Computed values

SbGa2AlP4 in P-4m2 by r²SCAN+SOC -> calculated E_gap 0.0 eV
Ni₄GeSn in P-6m2, at 7.5 GPa by PET-OMAD-S (machine-learned potential) -> volume 12 A^3/atom
Mg₂SiGeO₆ in R3, +1.5% (0001) biaxial strain by DFT-LDA (remark: without LO-TO splitting) -> highest Γ-point phonon frequency 729 cm-1
cadmium lead oxide (CdPbO₂) in P4mm by PBE+D3(BJ) (remark: doubtful) -> mh* (harmonic average over directions) 0.680 m₀
VO2 in P42nm by PBEsol+U (remark: not the ground state; doubtful: the cell isn't fully relaxed) -> net magnetic moment μ 0.0 μB/atom
TiPdSi2 in P21/m, +2.4% biaxial strain in the (100) plane, other dimensions held by DFT (PBEsol) -> electronic DOS in a window of about ±0.2 eV centered on the Fermi energy 0.344 states/eV per atom, E(ε) − E(0) 15.54 meV per atom, average of the two in-plane principal stresses (tension taken as positive) 6.827 GPa
scandium indium nitride (Sc₃In₂N₅) in I4/mmm, -3% (001) biaxial strain by DFT (PBEsol) -> cell length a 3.117 Å, cell parameter along the c axis 23.34 Å, volumetric mass density 6.363 g/cc, average distance from each atom to its closest neighbor 2.204 Å, min. Sc–1NN distance 2.204 Å, first-shell Sc bond distance (max.) 2.351 Å
Sn₂S₃Se, sheet, ε = +6% along the shortest lattice translation, zero transverse strain by DFT (PBEsol) -> E(ε) − E(0) 26.47 meV per atom, uniaxial stress as force per unit width (positive for tension) 3.361 N/m